Simulation summary

[PBEsol] tetragonal ordered Mg₀.₂₅Zn₀.₇₅Se in I-42m, tetragonal: elastic Debye temperature = 260.6 K